Calculated properties

Rh₅Ge₃ (rhodium germanide) (Pbam)
functional: DFT-r2SCAN
remark: metallic, and in good metals electrons carry most of the heat
ratio of bulk to shear moduli (K/G): 3.00
longitudinal acoustic velocity: 4.96 km/s
shear wave velocity: 2.39 km/s
Debye velocity: 2.68 km/s
TD: 330 K
minimum phonon thermal conductivity: 0.92 W/(m·K)

Sr₂BiAuO₆ (strontium bismuth gold oxide) (C2/m)
functional: DFT-r2SCAN
conduction-band effective mass: 1.90 m₀

K₂DyHoO₄ (potassium dysprosium holmium oxide) (P2/m)
functional: DFT-HSE06
remark: 4f levels left out
theoretical smallest direct band-gap energy Eg,dir: 5.55 eV

CaY₂Si₂ (calcium yttrium silicide) (P4/mbm)
functional: DFT-r2SCAN
density of states at the Fermi energy: 0.34 per eV per atom

BeGeSb₂ (I4̄2d)
functional: r2SCAN+rVV10
pressure derivative of the band gap: -32.4 meV/GPa
theoretical band gap volume deformation potential: 1.94 eV
theoretical volume deformation potential of the minimum direct band gap: 1.81 eV
bulk modulus B: 60.0 GPa

Hf2RuB2 (P4/mbm)
functional: DFT-r2SCAN
net magnetization: 0.02 Bohr magnetons per atom

intermetallic Th₂OsZn (P2₁/m)
functional: DFT-r2SCAN
interband part of Im ε(ω) at a photon energy of 3 eV: 17
interband part of Im ε(ω) at a photon energy of 5 eV: 8.6

PbGaCl₃ (lead gallium chloride) (C2/m)
functional: r2SCAN+rVV10
energy above hull (E_hull): 106 meV atom⁻¹
atomization energy per atom: 3.16 eV/atom
volumetric mass density: 4.38 g/cm³
formation enthalpy with spin-orbit coupling: -1.085 eV/atom

PbCo₂F₈ (lead cobalt fluoride) (I4̄2m)
functional: r2SCAN+U
theoretical smallest direct band-gap energy Eg,dir: 1.84 eV
theoretical fundamental gap including spin–orbit effects: 1.65 eV

Ag₃PSe₄ (P4̄3n)
functional: DFT-HSE06
theoretical VBM–CBM gap: 0.95 eV

ordered W₀.₂₅Mo₀.₇₅Se₀.₅S₁.₅ (P6̄m2)
functional: r2SCAN+rVV10
formation energy from the elements: -0.89 eV/atom

K2VP2S7 (C2/m)
functional: r2SCAN+rVV10
average Bader charge of K: 0.85 e
average Bader charge of V: 1.55 e
average Bader charge of P: 1.51 e
average Bader charge of S: -0.90 e

K₂HoNpO₆ (potassium holmium neptunium oxide) (Fm3̄m)
functional: DFT-r2SCAN
remark: 4f levels left out
theoretical smallest direct band-gap energy Eg,dir: 1.40 eV
theoretical fundamental gap including spin–orbit effects: 1.04 eV
theoretical minimum vertical band gap in the presence of SOC: 1.04 eV

intermetallic Y₆PtCu₂ (Immm)
functional: DFT-r2SCAN
mean Bader basin volume V_Bader of Y: 21.3 Å^3
mean Bader basin volume V_Bader of Pt: 41.8 Å^3
mean Bader basin volume V_Bader of Cu: 26.8 Å^3

C₁₄H₁₂N₂O₄S (P2₁)
functional: r2SCAN+rVV10
volume: 9.9 A^3/atom

intermetallic LaYAu (P4/nmm)
functional: DFT-r2SCAN
volume: 29.8 A^3/atom